Calculated properties

Calculations on tetragonal BiLaO4Zn in P4/nmm with r²SCAN+rVV10 yield a volume of 16.3 Å³/atom.
Calculations on orthorhombic CoGa2O6Ti in Ibca with r²SCAN+U yield a volume of 10.3 Å³/atom.
Calculations on BaWC2 in P1 with r²SCAN+rVV10 yield a volume of 18.8 Å³/atom.
With r²SCAN, we obtain for triclinic K4O5Pb in P-1 a volume of 19.8 Å³/atom.